{"compound": "Mo(110) with one threefold-site O atom per two top-layer Mo atoms (2×1 periodicity)", "system": "C atom (in CO; bonded to O, and to 2 Mo of the surface) of reacted tricarbonyl(1,3-cyclohexadiene)ruthenium (split into C8H8O2Ru (on Mo and O) and CO (on Mo)), coverage 0.89 per nm²", "method": "r2SCAN ΔSCF on r2SCAN+rVV10 geometries", "remark": "not checked against measurements; other products may be lower", "core-level C 1s binding-energy shift (relative to C bonded to O and Ru in gaseous Ru(chd)(CO)3, after adding the adsorbate-free surface's work function) [eV]": -2.67, "initial-state part of the C 1s shift (relative to C bonded to O and Ru in gaseous Ru(chd)(CO)3, after adding the adsorbate-free surface's work function) [eV]": 0.40, "final-state (screening) part of the C 1s shift (relative to C bonded to O and Ru in gaseous Ru(chd)(CO)3, after adding the adsorbate-free surface's work function) [eV]": -3.07}
{"compound": "bare RuAl (110) substrate", "system": "C atom (in C5H16NSi2; bonded to 3 H and Si; one of 5 alike) of reacted SiMe3(NHSiMe3) (split into C5H16NSi2 (on Ru) and CH3 (on Ru)), coverage 1.00 per nm²", "method": "PBEsol ΔSCF on r2SCAN+rVV10 geometries", "remark": "not checked against measurements; other products may be lower", "core-level C 1s binding-energy shift (relative to C bonded to 3 H and Si in gaseous SiMe3(NHSiMe3), after adding the adsorbate-free surface's work function) [eV]": -0.64}
{"compound": "α-cristobalite SiO2 (101) with silanol number αOH = 4.9 nm⁻² (single silanols)", "system": "C atom (bonded to 3 H and In; one of 3 alike) of intact adsorbed InMe3, coverage 0.61 per nm²", "method": "HSE06 ΔSCF on r2SCAN+rVV10 geometries", "remark": "not checked against measurements", "C 1s CLS (ref.: C bonded to 3 H and In in InMe3 gas) [eV]": -0.77}
{"compound": "clean Cu(111)", "system": "C atom (bonded to H, O and C) of intact adsorbed MeCHO, coverage 1.14 per nm²", "method": "PBEsol ΔSCF on r2SCAN+rVV10 geometries", "remark": "not checked against measurements", "core-level C 1s binding-energy shift (relative to C bonded to H, O and C in gaseous MeCHO, after adding the adsorbate-free surface's work function) [eV]": -3.28}
{"compound": "hydroxylated monoclinic ZrO2(-111) surface (4.5 bridging OH/nm²)", "system": "C atom (in C9H24HfN3; bonded to 3 H and N; one of 3 alike) of the adsorbed product of the step O-H* + Hf(NEtMe)4 → O-Hf(NEtMe)3* + HNEtMe, coverage 0.75 per nm²", "method": "r2SCAN ΔSCF on r2SCAN+rVV10 geometries", "remark": "not checked against measurements; the product may have lower forms", "ΔBE(C 1s) relative to C bonded to 3 H and 1 N in Hf(NEtMe)4(g) [eV]": -0.46, "initial-state C 1s binding energy shift with respect to C bound to 3 H and N in gaseous TEMAH [eV]": 0.30, "final-state contribution to the C 1s core-level shift relative to C bonded to 3 H and N in gas-phase Hf(NEtMe)4 [eV]": -0.76}
{"compound": "hydroxylated α-Al2O3(0001) termination with 15.3 μ-OH/nm²", "system": "C atom (in a molecule with no bond to the surface; bonded to 3 H and C) of intact adsorbed acetic acid, coverage 0.73 per nm²", "method": "r2SCAN ΔSCF on r2SCAN+rVV10 geometries", "remark": "not checked against measurements", "C 1s binding energy minus that of C bonded to 3 H and C in gaseous AcOH [eV]": -1.17, "C 1s BE shift due to initial-state effects (ref. C bound to 3 H and C in AcOH vapour) [eV]": -0.40, "C 1s final-state shift vs. C with 3 H and one C as nearest neighbors in AcOH vapor [eV]": -0.77}
{"compound": "bare (010) surface of NiSi (space group Pnma, b < a and b < c)", "system": "C atom (in C2H6Al; bonded to 2 H and Al, and to Si of the surface) of reacted AlMe3 (split into C2H6Al (on Ni and Si) and CH3 (on Si)), coverage 0.89 per nm²", "method": "PBEsol ΔSCF on r2SCAN+rVV10 geometries", "remark": "not checked against measurements; the thin slab distorts; the surface is metastable, as it has a lower form; other products may be lower", "C 1s binding energy plus the adsorbate-free surface's work function, minus the 1s binding energy of C bonded to 3 H and Al in gaseous AlMe3 [eV]": -2.24}
{"compound": "pristine (0001) facet of β-phase Si3N4", "system": "C atom (bonded to H and 2 C, and to Si of the surface; C-C 1.55 to 1.57 Å, C-surface Si 1.84 Å) of intact adsorbed aniline, coverage 0.67 per nm²", "method": "r2SCAN ΔSCF on r2SCAN+rVV10 geometries", "remark": "not checked against measurements; the surface is metastable, as it has a lower form", "core-level C 1s binding-energy shift (relative to C bonded to H and 2 C in gaseous aniline, 1.39 and 1.39 Å from its heavy neighbours) [eV]": -0.06, "initial-state part of the C 1s shift (relative to C bonded to H and 2 C in gaseous aniline, 1.39 and 1.39 Å from its heavy neighbours) [eV]": 1.24, "final-state (screening) part of the C 1s shift (relative to C bonded to H and 2 C in gaseous aniline, 1.39 and 1.39 Å from its heavy neighbours) [eV]": -1.30}
{"compound": "a-HfO2 (6.7 OH/nm²)", "system": "C atom (bonded to 3 H and In; one of 3 alike) of intact adsorbed InMe3, coverage 0.84 per nm²", "method": "PBEsol ΔSCF on r2SCAN+rVV10 geometries", "remark": "not checked against measurements; one small patch, and a learned potential made the glass", "C 1s CLS (ref.: C bonded to 3 H and In in InMe3 gas) [eV]": -2.12}
{"compound": "clean W(110)", "system": "C atom (bonded to 2 H, O and C) of intact adsorbed BuOH, coverage 0.88 per nm²", "method": "r2SCAN ΔSCF on r2SCAN+rVV10 geometries", "remark": "not checked against measurements", "core-level C 1s binding-energy shift (relative to C bonded to 2 H, O and C in gaseous BuOH, after adding the adsorbate-free surface's work function) [eV]": -0.47, "initial-state part of the C 1s shift (relative to C bonded to 2 H, O and C in gaseous BuOH, after adding the adsorbate-free surface's work function) [eV]": 1.87, "final-state (screening) part of the C 1s shift (relative to C bonded to 2 H, O and C in gaseous BuOH, after adding the adsorbate-free surface's work function) [eV]": -2.34}
{"compound": "Ru(0001) with a quarter monolayer of atomic oxygen adsorbed at hcp hollows in a (2×2) arrangement", "system": "C atom (in C6H5S; bonded to H and 2 C, and to Ru of the surface; C-C 1.44 to 1.45 Å, C-surface Ru 2.20 Å; one of 3 alike) of reacted PhSH (split into C6H5S (on O and Ru) and H (on Ru)), coverage 0.99 per nm²", "method": "RPBE ΔSCF on r2SCAN+rVV10 geometries", "remark": "not checked against measurements; other products may be lower", "core-level C 1s binding-energy shift (relative to C bonded to H and 2 C in gaseous PhSH, 1.39 and 1.39 Å from its heavy neighbours, after adding the adsorbate-free surface's work function) [eV]": -1.30}
{"compound": "Si(100)-(2×1):F with F–Si–Si–F dimers", "system": "C atom (in CH3; bonded to 3 H, and to Si of the surface) of reacted AlMe3 (split into C2H6AlF (with F from the slab, on F) and CH3 (on Si)), coverage 0.85 per nm²", "method": "r2SCAN ΔSCF on r2SCAN+rVV10 geometries", "remark": "not checked against measurements; other products may be lower", "C 1s core-level shift (CLS) referenced to C coordinated by 3 H and Al in the free AlMe3 molecule [eV]": 0.48, "initial-state C 1s binding-energy shift vs. C bound to 3 H and Al in gas-phase trimethylaluminum [eV]": 2.39, "final-state (screening) part of the C 1s shift (relative to C bonded to 3 H and Al in gaseous AlMe3) [eV]": -1.91}
{"compound": "dimerized (100) surface of Si0.5Ge0.5 with (2×1) periodicity and one hydrogen atom adsorbed on each dimer atom", "system": "C atom (in CO; bonded to O, and to Si and Ge of the surface) of reacted CO (inserted into a surface Ge-Si bond), coverage 0.82 per nm²", "method": "r2SCAN ΔSCF on r2SCAN+rVV10 geometries", "remark": "not checked against measurements; one random arrangement of the alloy; other products may be lower; less sure, as electrons probably drifted into a level that the hole pulls down", "C 1s core-level shift with respect to O-bound C in gaseous CO [eV]": -6.13, "C 1s core-level shift minus its initial-state part, relative to C bonded to O in gas-phase CO [eV]": -5.75}
{"compound": "diamond (carbon)", "system": "As(C)-H(i), charge 0, atom: C with 4 C at 1.52 to 1.56 Å, 2.7 Å from the defect", "method": "r2SCAN ΔSCF", "remark": "such values missed their lab check", "binding-energy shift of the C 1s photoemission peak from its position in the defect-free material [eV]": 0.17, "initial-state term of ΔEB(C 1s) (defective minus perfect crystal) [eV]": 0.19, "core-hole screening component of the carbon 1s XPS chemical shift vs. the defect-free crystal [eV]": -0.02}
{"compound": "(2×2) phase of fcc-site O on Ir(111) at 1/4 ML coverage", "system": "C atom (bonded to 3 H and Al; one of 2 alike) of intact adsorbed AlMe2Cl, coverage 0.98 per nm²", "method": "RPBE ΔSCF on r2SCAN+rVV10 geometries", "remark": "not checked against measurements; at best metastable, as a reacted form is lower", "C 1s core-level shift with respect to C bound to 3 H and Al in gaseous dimethylaluminum chloride, after addition of the adsorbate-free surface work function [eV]": -1.78}
{"compound": "(111)-oriented CoSi2 with a bare surface ending in the atomic planes Si, Co, Si", "system": "C atom (in C4H10AlO; bonded to H, O and 2 C) of reacted AlMe2(OiPr) (split into C4H10AlO (on Co and Si) and CH3 (on Si)), coverage 0.91 per nm²", "method": "PBEsol ΔSCF on r2SCAN+rVV10 geometries", "remark": "not checked against measurements; other products may be lower", "core-level C 1s binding-energy shift (relative to C bonded to H, O and 2 C in gaseous AlMe2(OiPr), after adding the adsorbate-free surface's work function) [eV]": -0.25}